Computed values

Formula  Symmetry  Case  Method  Remark  Result
Mo  Im-3m  randomly placed Sn atoms on Mo sites, 6.0 per 100 lattice sites  r²SCAN on PBEsol geometries  -  N(E<sub>F</sub>) 0.53 states/(eV atom)
Al<sub>3</sub>Pt<sub>2</sub>  P-3m1  free-standing wire, 0.97 nm across and running along [0001],, Al<sub>14</sub>Pt<sub>10</sub> per period, 24 atoms in total  RPBE on rescaled r²SCAN geometries  -  N(E<sub>F</sub>) 0.356 states/(eV atom)
Ru  P6<sub>3</sub>/mmc  Mo randomly substituted for Ru, c = 3.1/100 per lattice site  r²SCAN on PBEsol geometries  -  N(E<sub>F</sub>) 0.79 states/(eV atom)
Co  P6<sub>3</sub>/mmc  free-standing (10-10) nanofilm (thickness 2.98 nm), atomic layers: 28, termination: Co (both surfaces), as-cut outer layer spacing: 0.71 Å  r²SCAN on rescaled PBEsol geometries  a lower magnetic state may have been missed  N(E<sub>F</sub>) 0.800 states/(eV atom)
MoP  P-6m2  free-standing (11-20) nanofilm (thickness 0.65 nm), 4 atomic layers thick, top surface covered by an ordered nitrogen overlayer at 5.6 atoms nm⁻²  PBEsol on rescaled r²SCAN geometries  functionals differ widely on its moments  N(E<sub>F</sub>) per atom of the conductor 0.983 states/(eV atom)
AlNi<sub>3</sub>  Pm-3m  random distribution of interstitial oxygen, concentration of 2.9 per 100 lattice sites, magnetic moments initialized parallel  DFT (PBEsol)  any ferromagnetism of this host is weak, and may not be real  N(E<sub>F</sub>) 0.96 states/(eV atom)
AlRu  Pm-3m  Pd randomly substituted for Ru, 2.8 defects per 100 lattice sites, i.e. 6% of the Ru sublattice  r²SCAN on PBEsol geometries  -  N(E<sub>F</sub>) 0.73 states/(eV atom)
Ta  Im-3m  Cu randomly substituted for Ta, c = 3.0/100 per lattice site  r²SCAN on PBEsol geometries  -  N(E<sub>F</sub>) 1.1 states/(eV atom)
MoSi<sub>2</sub>  I4/mmm  disorder due to antisite defects, Bragg–Williams order parameter 0.76, with 1 for perfect order and 0 for complete disorder, initialized ferromagnetically  r²SCAN on PBEsol geometries  run without spin, though such a defect may be magnetic; this functional tends to overestimate metals' moments; relaxed without spin  N(E<sub>F</sub>) 0.26 states/(eV atom); total energy per atom referenced to the perfect lattice 0.310 eV/atom
TiN  Fm-3m  Ta randomly substituted for Ti, 2.9 defects per 100 lattice sites, i.e. 6% of the Ti sublattice  LDA on PBEsol geometries  -  N(E<sub>F</sub>) 0.41 states/(eV atom)
Co<sub>2</sub>Si  Pnma  Co randomly substituted for Si, 9% Si-site defects, equivalent to 3.1 in every 100 lattice sites, spins initialized ferromagnetically  LDA on PBEsol geometries  any ferromagnetism of this host is weak, and may not be real  N(E<sub>F</sub>) 0.87 states/(eV atom)
TiSi<sub>2</sub>  Cmcm  free-standing (010) nanofilm (thickness 2.25 nm), 16-atomic-layer slab, Si-terminated on both sides, unrelaxed spacing of 1.99 Å to the subsurface Ti layer  RPBE on rescaled r²SCAN geometries  -  N(E<sub>F</sub>) 0.419 states/(eV atom)
CoSi  P213  randomly placed interstitial N atoms, 3.1 per 100 lattice sites, begun with parallel moments  r²SCAN on PBEsol geometries  this functional tends to overestimate metals' moments  N(E<sub>F</sub>) 0.21 states/(eV atom)
TaP  I4<sub>1</sub>md  free-standing (001) nanofilm (thickness 1.14 nm), asymmetric slab of 8 atomic layers, ordered O adlayer (9 atoms/nm²) on the Ta-terminated top surface  DFT (r2SCAN)  -  N(E<sub>F</sub>) per atom of the conductor 0.224 states/(eV atom)
Rh  Fm-3m  Ta randomly substituted for Rh, c = 2.9/100 per lattice site  LDA on PBEsol geometries  -  N(E<sub>F</sub>) 1.2 states/(eV atom)
Zr3Al  Pm-3m  randomly placed Al vacancies, 5.8 per 100 lattice sites, or 23% of the Al sites  LDA on PBEsol geometries  -  N(E<sub>F</sub>) 0.80 states/(eV atom)
NbSi<sub>2</sub>  P6<sub>2</sub>22  free-standing (10-11) nanofilm (thickness 0.43 nm), 11 atomic planes, both surfaces truncated at the Si plane 0.67 Å above the next Si plane  RPBE on rescaled r²SCAN geometries  the relaxation wasn't fully converged; functionals differ widely on its moments  N(E<sub>F</sub>) 0.529 states/(eV atom)
ScAl<sub>3</sub>  Pm-3m  P randomly substituted for Al, 2.9 defects per 100 lattice sites, i.e. 4% of the Al sublattice  LDA on PBEsol geometries  -  N(E<sub>F</sub>) 0.35 states/(eV atom)
AlOs  Pm-3m  disorder due to antisite defects, Bragg–Williams order parameter 0.75, with 1 for perfect order and 0 for complete disorder, initialized ferromagnetically  DFT (PBEsol)  relaxed without spin  N(E<sub>F</sub>) 0.56 states/(eV atom); total energy per atom referenced to the perfect lattice 0.109 eV/atom
Zr4Al3  P6/mmm  randomly placed Zr atoms on Al sites, 6.2 per 100 lattice sites, or 14% of the Al sites  DFT (PBEsol)  -  N(E<sub>F</sub>) 0.79 states/(eV atom)
Ti  P6<sub>3</sub>/mmc  free-standing wire, 0.59 nm across and running along [10-10],, 8 atoms per unit cell  RPBE on rescaled r²SCAN geometries  partly reconstructed from the ideal cut  N(E<sub>F</sub>) 0.676 states/(eV atom)
W  Im-3m  Sb randomly substituted for W, c = 3.0/100 per lattice site  LDA on PBEsol geometries  -  N(E<sub>F</sub>) 0.45 states/(eV atom)
Re  P6<sub>3</sub>/mmc  free-standing (0001) nanofilm (thickness 4.02 nm), 18-layer slab  PBEsol + non-self-consistent spin-orbit coupling on rescaled r²SCAN geometries  a lower magnetic state may have been missed  N(E<sub>F</sub>) 0.625 states/(eV atom)
NbP  I4<sub>1</sub>md  free-standing (100) nanofilm (thickness 0.67 nm), 4 atomic layers thick, top surface covered by an ordered fluorine overlayer at 2.6 atoms nm⁻²  RPBE on rescaled r²SCAN geometries  -  N(E<sub>F</sub>) per atom of the conductor 0.536 states/(eV atom)